formula	space group	case	functional	Q_Bader(In), q = +1 [e]
MgZn7Se8	F-43m	In on Mg's site, an ordered alloy	r2SCAN meta-GGA	1.17